Crystal  Case  Theory  Remark  Segregation energy from its most stable site in bulk Ir (negative if bound) [eV]
interstitial O at the asymmetric 35.4° grain boundary (1 -4 1)/(-11 -4 5) (Σ27) in fcc Ir  site ranked 40 of 123 from the most stable by a learned potential, 1.06 solute atoms per nm²  RPBE  not checked against measurements; the solute changed the boundary's structure  -1.06